Calculated properties

* SrLaN2 (C2/m): hybrid DFT (HSE06) net moment 0.00 μB per atom
* wurtsalt ZnZrN2 (P3m1): the study of doping limits (r2SCAN, against HSE06's band edges) n-type doping limit below the conduction-band bottom 1.01 eV, p-type doping limit above the valence-band top 1.18 eV, lower doping limit 1.01 eV